Calculations on CrTiHfN₃ (space group P3m1) ((0001) in-plane biaxial strain of +2%, no out-of-plane cell relaxation) with DFT (PBE) yield a DOS within ~0.2 eV of EF of 0.429 states/eV per atom, a spin polarization near the Fermi level of 4.05 %, a highest spin moment of any atom of 2.189 μ_B and an average in-plane stress (tensile positive) of 11.38 GPa.

With DFT (PBEsol), we obtain for wurtzite AlSb (space group P63mc) (remark: doubtful) a static relative permittivity of 13.0. When AlSb (F-43m) is measured, the static permittivity is 11 (300 K).

With DFT (PBEsol), we obtain for MgZn₂O₃ (space group R3) (biaxially strained by +0.8% in the (0001) plane) a volume of 11.9 Å^3/atom.

Calculations on Mg₂ZrGeN₄ (space group Cm) with HSE06@PBE yield a computed energy band gap of 1.10 eV.

With r2SCAN meta-GGA, we obtain for a freestanding sheet of SnSSe an E_vac − E_CBM of 5.29 eV.

With PW91, we obtain for Co₂Pd (space group Immm) (biaxially strained by +3% in the (001) plane) a magnetization M of 1.28 μB/atom.

With DFT (PBE), we obtain for CaC2-type BaC₂ a softest optical mode frequency at q = 0 (negative if unstable) of 147.9 cm^-1.

Calculations on Ti₂N₂O (space group Cmc2₁) with SevenNet-0 (machine-learned potential) yield a volume of 16.5 Å^3/atom.

Calculations on Hg₂ZnSe₃ (space group C2) with r²SCAN+D3(BJ) yield an effective mass of electrons of 0.40 m₀.

With rev-vdW-DF2, we obtain for SnGe3Se4 (space group Pm) (-3.6% uniaxial strain along [010], other dimensions held) a mean nearest-neighbor separation of 2.604 Å, a shortest Ge–neighbor distance in the first coordination shell of 2.570 Å and a longest center-to-vertex distance in the Ge coordination polyhedron of 2.632 Å.

With SevenNet-l3i5 (machine-learned potential), we obtain for CeNi₄Si (space group Cmmm) (biaxially strained by +1.5% in the (001) plane) a volume of 14.0 Å^3/atom.

Calculations on Ti3Al5 (space group Pmmm) (+3% biaxial strain in the (010) plane, other dimensions held) with DFT (PBE) yield a computed energy band gap of 0.00 eV.